* the third transition state in the aqueous cleavage of the Hf-O bond of Hf(OH)3-OAl(OH)2(H2O) (a cluster model of doped or mixed HfO2) by H2O2 (keeping its O-O bond), 3 further explicit waters, etchant at 1 mol/L, a path on which the metal first binds the new group; at this point: Hf-O forms and 3 H transfers: ωB97M-V/SMD//B3LYP-D4 Hf(central)–O(leaving) Wiberg index 0.39, charge of the central Hf in Knizia's intrinsic atomic orbital scheme 1.70 e, charge of the departing O atom in the intrinsic atomic orbital basis -0.86 e, WBI(Hf–O, forming) 0.55
* the third transition state in the aqueous cleavage of the Hf-O bond of Hf(OH)3-OSi(OH)3 (a cluster model of a silicate of Hf) by F⁻, 3 further explicit waters, etchant at 1 mol/L, a path on which the metal first binds the new group; at this point: Hf-O breaks: ωB97M-V/SMD//B3LYP-D4 Hf(central)–O(leaving) Wiberg index 0.05, charge of the central Hf in Knizia's intrinsic atomic orbital scheme 1.81 e, charge of the departing O atom in the intrinsic atomic orbital basis -0.93 e
* second intermediate in the aqueous cleavage of the Hf-O bond of HfF3-OSi(OH)3 (a cluster model of a silicate of Hf) by H2O2 (keeping its O-O bond), 3 further explicit waters, etchant at 1 mol/L, a path on which the metal first binds the new group; at this point: with the bond whole and a new group other than water on the metal: ωB97M-V/SMD//B3LYP-D4 Hf(central)–O(leaving) Wiberg index 0.32, charge of the central Hf in Knizia's intrinsic atomic orbital scheme 1.82 e, charge of the departing O atom in the intrinsic atomic orbital basis -0.86 e
* third intermediate in the aqueous cleavage of the Hf-O bond of Hf(OH)3-OHf(OH)3 (a cluster model of HfO2) by H2PO4⁻, 3 further explicit waters, etchant at 1 mol/L, a path on which the metal first binds the new group; at this point: with the bond whole and a new group other than water on the metal: ωB97M-V/SMD//B3LYP-D4 Hf(central)–O(leaving) Wiberg index 0.39, charge of the central Hf in Knizia's intrinsic atomic orbital scheme 1.70 e, charge of the departing O atom in the intrinsic atomic orbital basis -0.81 e